Calculated properties

r²SCAN gives H interstitial near the nitrided SiO2–4H-SiC(11-20) interface (0.2 Å into the 4H-SiC from interface 1, bonded to 1 N at charge +1, bonded to 1 Si at charge -1) (remark: one site in one model; a metastable level in HSE06; the same calculation in HSE06 missed its lab check) an E_t − E_v (0/-1), 4H-SiC of 0.84 eV.